Computed values

Compound, Space group, Theory, Remark, Result
La2Si2O7 (lanthanum disilicate), P1, r²SCAN, signs depend on the cell's orientation, ionic Pockels tensor component r11^ion 0.83 pm/V; ionic Pockels tensor component r21^ion -0.72 pm/V; ionic Pockels tensor component r22^ion -0.66 pm/V; ionic Pockels tensor component r33^ion 0.67 pm/V; ionic Pockels tensor component r51^ion -0.47 pm/V; ionic Pockels tensor component r62^ion -0.33 pm/V
SrB4O7, Pmn21, r²SCAN, signs depend on the cell's orientation, ionic Pockels tensor component r13^ion -0.43 pm/V; ionic Pockels tensor component r51^ion -0.19 pm/V; ionic Pockels tensor component r23^ion -0.23 pm/V; ionic Pockels tensor component r42^ion -0.07 pm/V; ionic Pockels tensor component r33^ion -0.49 pm/V